Computed values

platinum dialuminide (PtAl2) [Fm-3m] was studied in RPBE + defect scattering theory (remark: not checked against measurements; this defect holds the excess only below a site fraction of about 6e-03 at 400 °C), where its residual resistivity per at.% excess Al (dilute limit, Al interstitials as the compensating defect) equals 8.70 uOhm cm.

Within RPBE + defect scattering theory, Al3Y [P63/mmc] (remark: not checked against measurements) is found to have a ρ0 per at.% excess Al (dilute limit, Al_Y antisites) of 28.5 uOhm cm.